Computed values

formula; symmetry; case; functional; enthalpy of formation [eV atom⁻¹]
Ti47AuIn16; Cm; -; DFT (r2SCAN); -0.20
Cs24Cr7WO28; P1, no. 1; -; hybrid DFT (HSE06); -1.69
cubic GaMo4Se8; -; -; DFT (r2SCAN); -0.70
Rb4HfSe4; P42/nmc, no. 137; -; r²SCAN+rVV10; -1.50
L12 HoAl3; -; -; DFT (r2SCAN); -0.46
BaRh2Si2; P21/c, no. 14; -; DFT (r2SCAN); -0.96
Sc7ZrN8; P-43m, no. 215; NM calculation; DFT (r2SCAN); -2.18
CaMg14CrO16; Pmmm; -; hybrid DFT (HSE06); -2.70
Mg2HgTe3; Cc, no. 9; -; r²SCAN+rVV10; -0.73
Zn2Sn2AsP3; C2, no. 5; -; DFT (r2SCAN); -0.27
Sc2GeTe4; R-3m, no. 166; -; DFT (r2SCAN); -0.97
CuInSeS; I212121; -; r²SCANh; -0.65
MgGeBr4; P2/m, no. 10; -; r²SCAN+rVV10; -1.12
LiMgSbO4; Imma, no. 74; -; hybrid DFT (HSE06); -2.03
YGe3; Pm-3m, no. 221; -; DFT (r2SCAN); -0.33
Cu3Te2Se; Imm2, no. 44; -; r²SCAN+rVV10; -0.08